rVV10 predicts that SbNTe [P21/c] (remark: without LO-TO splitting) has a highest-frequency Γ mode without LO–TO splitting of 2278 cm-1.

DFT (LDA) predicts that Ga4C3 [R-3m, #166] ((0001) in-plane biaxial strain of +1.6%) has a calculated Eg (direct) of 1.086 eV.